Computed values

crystal	symmetry	theory	mh* (harmonic average over directions) [m₀]
AlIn2N3	I-4m2	DFT-r2SCAN	0.278